{"formula": "Pb₃CdSTe₃", "sg": "Amm2", "xc": "r2SCAN meta-GGA", "formation energy [eV per atom]": -0.52}
{"formula": "Ca2AlCoO5", "sg": "P1", "xc": "PET-OMat-S (machine-learned potential)", "remark": "not the ground state", "volume [Å³ per atom]": 11.9}
{"formula": "WPd2In", "sg": "P4/mmm", "xc": "OFR2", "remark": "doubtful", "mean Fermi velocity [10⁵ m/s]": 4.580}
{"formula": "Cs₂RbRhF₆", "sg": "R3̄", "xc": "SCAN+rVV10", "remark": "doubtful", "formation energy [eV per atom]": -2.71}